Calculated properties

compound; functional; single-crystal elastic constant C44 [GPa]; Poisson's ratio νH in the Hill approximation; longitudinal wave speed cL in a polycrystal [km s⁻¹]; S-wave velocity of the polycrystalline material [km s⁻¹]; elastic-constant Debye temperature TD [K]; measured
delta-HfN; MS2; 123.2; 0.260; 6.073; 3.457; 508.9; C44 150 GPa (rock salt), Poisson's ratio 0.25 (cubic), Debye temperature 421 K (calorimetric)